Calculated properties

[r²SCAN+rVV10 with HSE06 band edges] SnAg2Se3 in Imm2, H_i, in the growth that favours it most: formation energy for EF in the middle of the band gap = 1.05 eV